indium(II) selenide (InSe) (space group I4/mmm, No. 139)
functional: QSGW
calculated band-gap energy: 0.29 eV
experiment: InSe (γ): band gap 1.25 eV (direct, bulk)

LiCuIn2Te4 (space group I-4, No. 82)
functional: DFT-HSE06
calculated band-gap energy: 1.58 eV